Calculated properties

[rev-vdW-DF2] tetragonal TaW2Mo4 [I4mm], neutral vacancy on the tungsten sublattice (VW) (8-fold site), 35-atom cell, from the pure elements (remark: doubtful: it includes the strain energy of another functional's geometry): ΔEf = 3.76 eV